Calculated properties

- BiCuW2O8 (No. 2): r²SCAN shifted to the HSE06 gap + SOC refractive index at 589 nm (at 15° from c) 2.39, refractive index at 589 nm (at 11° from a) 2.79, refractive index at 589 nm (nearly perpendicular to the ac plane) 3.03
- CsCl2 (No. 139): r²SCAN+rVV10 shifted to the HSE06 gap refractive index at 589 nm (across c) 1.58, refractive index at 589 nm (along c) 2.88
- Cs2AgCaBr5 (Cmc21): r²SCAN+rVV10 shifted to the HSE06 gap refractive index at 589 nm (along a) 1.80, refractive index at 589 nm (along b) 1.78, refractive index at 589 nm (along c) 1.79
- CsTmZnS3 (No. 63): r²SCAN+rVV10 shifted to the HSE06 gap refractive index at 589 nm (along a) 2.27, refractive index at 589 nm (along b) 2.17, refractive index at 589 nm (along c) 2.29
- Li3MnFe2(BO3)3 (No. 1): r²SCAN+U shifted to the HSE06 gap refractive index at 589 nm (nearly perpendicular to the bc plane) 1.74, refractive index at 589 nm (at 11° from b) 1.78, refractive index at 589 nm (at 18° from c) 1.79
- BaYFe4O7 (No. 5): r²SCAN+U shifted to the HSE06 gap refractive index at 589 nm (nearly perpendicular to the bc plane) 2.17, refractive index at 589 nm (along b) 2.17, refractive index at 589 nm (at 6° from c) 3.85
- ScPuI6 (No. 12): r²SCAN+rVV10 shifted to the HSE06 gap refractive index at 589 nm (at 3° from b) 2.10, refractive index at 589 nm (at 3° from a) 2.11, refractive index at 589 nm (along c) 2.35
- LiBaBiCl6 (No. 149): r²SCAN+rVV10 shifted to the HSE06 gap refractive index at 589 nm (across c) 1.91, refractive index at 589 nm (along c) 1.89
- K3Pb2US6 (No. 12): r²SCAN+rVV10 shifted to the HSE06 gap refractive index at 589 nm (perpendicular to the ab plane) 2.37, refractive index at 589 nm (along b) 2.69, refractive index at 589 nm (along a) 2.70
- CdUO2(TeO3)2 (No. 12): r²SCAN+rVV10 shifted to the HSE06 gap refractive index at 589 nm (at 53° from a) 1.95, refractive index at 589 nm (along b) 2.04, refractive index at 589 nm (at 32° from c) 2.15
- C2HN3PbS (Pbca): r²SCAN shifted to the HSE06 gap + SOC refractive index at 589 nm (along a) 2.28, refractive index at 589 nm (along b) 2.29, refractive index at 589 nm (along c) 2.45
- Ba2VF8 (C2/m): r²SCAN+U shifted to the HSE06 gap refractive index at 589 nm (at 24° from c) 1.57, refractive index at 589 nm (along b) 1.60, refractive index at 589 nm (at 64° from a) 1.60
- Li2MgGeS4 (No. 31): r²SCAN shifted to the HSE06 gap refractive index at 589 nm (along a) 2.11, refractive index at 589 nm (along b) 2.11, refractive index at 589 nm (along c) 2.13
- InAl2F9 (No. 150): r²SCAN shifted to the HSE06 gap refractive index at 589 nm (across c) 1.40, refractive index at 589 nm (along c) 1.41
- Rb2PdCrS4 (No. 70): r²SCAN+rVV10 shifted to the HSE06 gap refractive index at 589 nm (along a) 4.00, refractive index at 589 nm (along b) 2.32, refractive index at 589 nm (along c) 2.30
- NaPtNpO6 (No. 163): r²SCAN shifted to the HSE06 gap refractive index at 589 nm (across c) 2.65, refractive index at 589 nm (along c) 2.12
- TlAcI (No. 164): r²SCAN+rVV10 shifted to the HSE06 gap refractive index at 589 nm (across c) 3.18, refractive index at 589 nm (along c) 3.79
- Ca2ZnSnO5 (Cmc21): r²SCAN shifted to the HSE06 gap refractive index at 589 nm (along a) 1.94, refractive index at 589 nm (along b) 1.94, refractive index at 589 nm (along c) 1.91
- Sr2MnCrN4 (No. 59): r²SCAN shifted to the HSE06 gap refractive index at 589 nm (along a) 3.58, refractive index at 589 nm (along b) 4.02, refractive index at 589 nm (along c) 3.16
- K2WOCl5 (No. 107): r²SCAN+U+rVV10 shifted to the HSE06 gap refractive index at 589 nm (across c) 1.93, refractive index at 589 nm (along c) 1.98
- Na4CuPd3O8 (No. 12): r²SCAN shifted to the HSE06 gap refractive index at 589 nm (at 29° from a) 2.27, refractive index at 589 nm (along b) 2.70, refractive index at 589 nm (at 58° from c) 2.98
- KNaPt(CN)4·3H2O (Cc): r²SCAN+rVV10 shifted to the HSE06 gap refractive index at 589 nm (along c) 1.54, refractive index at 589 nm (perpendicular to the bc plane) 1.80, refractive index at 589 nm (along b) 1.80
- MgInGaS4 (No. 74): r²SCAN shifted to the HSE06 gap refractive index at 589 nm (along a) 2.68, refractive index at 589 nm (along b) 2.68, refractive index at 589 nm (along c) 2.75
- Fr2KGa3F12 (R-3m): r²SCAN shifted to the HSE06 gap refractive index at 589 nm (across c) 1.48, refractive index at 589 nm (along c) 1.49